orthorhombic CaTi2SnO6 [Amm2, #38]
functional: r2SCAN meta-GGA
highest phonon frequency: 903 cm-1
highest longitudinal phonon frequency at gamma: 891 cm-1
mean phonon frequency: 347 cm-1
Debye temperature of the mean phonon frequency: 666 K
widest phonon gap: 18 cm-1
zero point energy: 64.6 meV/atom